Simulation summary

[ωB97M-V//ωB97X-D3(BJ)] dissociative (e,2e) reaction of gas-phase ReF yielding Re⁺ and atomic F (remark: not checked against measurements; unsure, as CCSD(T) disagrees; includes a large, rough spin-orbit shift; a ground state's spin is unsure): minimum energy thermochemically required for the reaction at 0 K = 12.45 eV